Simulation summary

crystal, symmetry, functional, remark, result
NaCd2GaSe4, I-4, PET-OMat-S (machine-learned potential), -, arithmetic mean of the Voigt and Reuss shear moduli 12.89 GPa; E_VRH 34.75 GPa; C11 48.02 GPa; C12 32.15 GPa; C13 32.12 GPa; C33 53.38 GPa
Mo2IrRu5Al4, I4/mmm, PET-OMAD-S (machine-learned potential), -, arithmetic mean of the Voigt and Reuss shear moduli 115.2 GPa; E_VRH 297.4 GPa; highest Γ-point phonon frequency of the simulation cell 388.2 cm-1; mixing enthalpy with respect to P4/mmm MoIr3Al2 and P4/mmm MoRu3Al2 -14.72 meV atom⁻¹; Poisson's ratio (Voigt–Reuss–Hill average) 0.291; longitudinal wave velocity of the polycrystalline aggregate 6.197 km s⁻¹
AlVO4, C2/m, GGA-PBEsol, -, arithmetic mean of the Voigt and Reuss shear moduli 64.15 GPa; E_VRH 169.7 GPa; Poisson's ratio (Voigt–Reuss–Hill average) 0.323; longitudinal wave velocity of the polycrystalline aggregate 8.281 km s⁻¹; S-wave velocity of the polycrystalline material 4.239 km s⁻¹
Cd4Zn2Se3STe2, C2, MACE-MPA-0 (machine-learned potential), -, arithmetic mean of the Voigt and Reuss shear moduli 15.71 GPa; E_VRH 41.98 GPa; highest Γ-point phonon frequency of the simulation cell 240.6 cm-1; mixing enthalpy with respect to Imm2 Cd2ZnS2Te and Imm2 Cd2ZnSe2Te 1.543 meV atom⁻¹; Poisson's ratio (Voigt–Reuss–Hill average) 0.336; longitudinal wave velocity of the polycrystalline aggregate 3.493 km s⁻¹
Sc2FeRuIn2, Amm2, MACE-MPA-0 (machine-learned potential), -, arithmetic mean of the Voigt and Reuss shear moduli 48.46 GPa; E_VRH 124.6 GPa; Poisson's ratio (Voigt–Reuss–Hill average) 0.286; longitudinal wave velocity of the polycrystalline aggregate 4.731 km s⁻¹; S-wave velocity of the polycrystalline material 2.590 km s⁻¹; elastic Debye temperature θ_D 326.6 K
Be2HgZnTe4, P3m1, SevenNet-0 (machine-learned potential), -, arithmetic mean of the Voigt and Reuss shear moduli 13.94 GPa; E_VRH 37.99 GPa; C11 64.07 GPa; C12 38.13 GPa; C13 32.44 GPa; C33 83.21 GPa
Cd2HgZnSe4, R3m, Stillinger-Weber (force field), -, arithmetic mean of the Voigt and Reuss shear moduli 26.69 GPa; E_VRH 69.17 GPa; C11 100.2 GPa; C12 39.96 GPa; C13 34.37 GPa; C33 91.39 GPa
MgTa2O6, C2/m, GGA-PBEsol, -, arithmetic mean of the Voigt and Reuss shear moduli 48.14 GPa; E_VRH 127.0 GPa; Poisson's ratio (Voigt–Reuss–Hill average) 0.319; longitudinal wave velocity of the polycrystalline aggregate 5.013 km s⁻¹; S-wave velocity of the polycrystalline material 2.583 km s⁻¹
TaV5Sn6, Immm, PET-MAD-S 1.6 (machine-learned potential), -, arithmetic mean of the Voigt and Reuss shear moduli 66.79 GPa; E_VRH 163.4 GPa; highest Γ-point phonon frequency of the simulation cell 332.5 cm-1; mixing enthalpy with respect to P6/mmm VSn and P6/mmm TaSn 14.54 meV atom⁻¹; Poisson's ratio (Voigt–Reuss–Hill average) 0.223; longitudinal wave velocity of the polycrystalline aggregate 4.903 km s⁻¹
Ga5PAs3Sb, Imm2, PET-MAD-S 1.6+D3(BJ) (machine-learned potential), -, arithmetic mean of the Voigt and Reuss shear moduli 40.36 GPa; E_VRH 100.2 GPa; Poisson's ratio (Voigt–Reuss–Hill average) 0.242; Vickers hardness H_V from an empirical formula 6.094 GPa; longitudinal wave velocity of the polycrystalline aggregate 4.759 km s⁻¹; S-wave velocity of the polycrystalline material 2.777 km s⁻¹
Fe3Ag3O4, R-3m, PET-OMat-S (machine-learned potential), not the ground state, arithmetic mean of the Voigt and Reuss shear moduli 4.36 GPa; E_VRH 12.41 GPa; C11 50.93 GPa; C12 38.52 GPa; C13 11.82 GPa; C33 33.97 GPa
SrIr3B2, P6/mmm, MACE-MPA-0 (machine-learned potential), -, arithmetic mean of the Voigt and Reuss shear moduli 121.8 GPa; E_VRH 309.1 GPa; C11 391.7 GPa; C12 134.9 GPa; C13 133.1 GPa; C33 420.9 GPa
Sr2IrNi2, Immm, PET-OMat-S (machine-learned potential), -, arithmetic mean of the Voigt and Reuss shear moduli 29.36 GPa; E_VRH 75.78 GPa; Poisson's ratio (Voigt–Reuss–Hill average) 0.291; longitudinal wave velocity of the polycrystalline aggregate 3.614 km s⁻¹; S-wave velocity of the polycrystalline material 1.963 km s⁻¹; elastic Debye temperature θ_D 235.8 K
La3ZnIn2, P4/mmm, PET-MAD-S 1.6 (machine-learned potential), -, arithmetic mean of the Voigt and Reuss shear moduli 13.43 GPa; E_VRH 36.37 GPa; C11 50.02 GPa; C12 30.81 GPa; C13 45.14 GPa; C33 59.84 GPa
Y3Sc2InN6, C2/m, PET-MAD-S 1.6 (machine-learned potential), -, arithmetic mean of the Voigt and Reuss shear moduli 115.4 GPa; E_VRH 281.5 GPa; Poisson's ratio (Voigt–Reuss–Hill average) 0.220; longitudinal wave velocity of the polycrystalline aggregate 7.458 km s⁻¹; S-wave velocity of the polycrystalline material 4.470 km s⁻¹; elastic Debye temperature θ_D 621.3 K
NaLiMgS2, P3m1, PET-OMat-S (machine-learned potential), -, arithmetic mean of the Voigt and Reuss shear moduli 20.09 GPa; E_VRH 50.87 GPa; C11 76.33 GPa; C12 29.63 GPa; C13 18.46 GPa; C33 50.64 GPa